According to DFT-PBEsol, O2Si (110) (I-4) (12.5 Å thick) has an electron affinity of 4.47 eV. In experiments on O2Si (amorphous), the electron affinity is 0.9 eV (300 K, approximate).
At the PBE+D3(BJ) level, a 2D sheet of Bi2InSbTe6 (Cm) (number of layers: 1) (remark: doubtful) shows an electron affinity of 4.51 eV.
According to HSE06@PBE, Al4GaP5 (100) (I-4) (17.3 Å thick) has an electron affinity of 4.46 eV.
At the PBE+D3(BJ) level, a 2D sheet of As2O3 (Fdd2) (2 monolayers) shows an electron affinity of 2.28 eV.
At the PBE+D3 level, the (10-10) surface of 4H-SiC (P63mc) (5.3 Å film, hydrogen-capped) shows an electron affinity of 1.94 eV.
According to DFT-PBE, a 2D sheet of O2PtZn (P4/nmm) (number of layers: 1) has an electron affinity of 5.05 eV.
At the DFT-PBE level, AlGaNP (11-20) (P3m1) (10.6 Å thick) shows an electron affinity of 4.64 eV.
According to HSE06@PBE, a (100)-oriented film of HfO2 (approximately 10 Å thick, with Se on the outermost O sites) has an electron affinity of 4.33 eV.
According to PBE+D3(BJ), a 2D sheet of BiS3Sb (C2/m) (2 monolayers) has an electron affinity of 5.23 eV.
According to PW91, N2SiZn (11-20) (R3m) (7.7 Å thick) has an electron affinity of 4.16 eV.
At the HSE06@PBE level, Li2NbO6Ta (11-20) (R-3) (10.4 Å thick) shows an electron affinity of 2.88 eV.
At the DFT (LDA) level, a sheet of Sb2SeTe2 (R3m) (2 layers) (remark: doubtful) shows an electron affinity of 4.37 eV.